DFT results

## ordered GeTe0.75S0.25 (space group P2/c, monoclinic)
r2SCAN+rVV10 results
magnetic moment: 0.00 μB/atom

## ordered Cd0.2Zn0.8S (space group P3m1, trigonal)
HSE06+D3 results
magnetic moment: 0.00 μB/atom

## VNi15Al4 (space group P4/m, tetragonal)
DFT-r2SCAN results
magnetic moment: 0.13 μB/atom

## Fe5Be (space group Cmmm, orthorhombic)
DFT-r2SCAN results
magnetic moment: 2.10 μB/atom

## Cs3Mn2Br7 (space group I4/mmm, tetragonal)
r2SCAN+rVV10 results
magnetic moment: 0.00 μB/atom

## CdZn3O4 (space group I-42m)
DFT-HSE06 results
magnetic moment: 0.00 μB/atom

## Ca2PN3 (space group Cmce, orthorhombic)
DFT-HSE06 results
magnetic moment: 0.00 μB/atom

## Zr3Ru3SiP2 (space group P-62m, hexagonal)
DFT-r2SCAN results
magnetic moment: 0.00 μB/atom

## TiTe5 (space group Cmcm)
r2SCAN+D3 results
magnetic moment: 0.00 μB/atom

## Zr2Be3Si (space group Fmmm, orthorhombic)
DFT-r2SCAN results
magnetic moment: 0.00 μB/atom

## Ag3(CO3)2 (space group P-1, triclinic)
DFT-HSE06 results
remark: the magnetic order is undecided
magnetic moment: 0.00 μB/atom

## YMoN3 (space group C2/c, monoclinic)
DFT-HSE06 results
magnetic moment: 0.00 μB/atom